Computed values

Crystal; Case; Method; Remark; Bader charge on Ga in the ground state [e]; Bader charge on Ga in the core-hole state, including the charge of the hole [e]
bare a-InGaZnO4 surface; "surface Ga atom (bonded to 3 O, and to O of the adsorbate; 2.0 Å below the adsorbate-free surface's top heavy atom) beside intact adsorbed hexafluoroacetylacetone (enol), adsorbed at an areal density of 0.86/nm²"; r2SCAN on r2SCAN+rVV10 geometries; "one small patch, and a learned potential made the glass; at best metastable, as a reacted form is lower; a bond of the surface opens"; 1.87; 2.25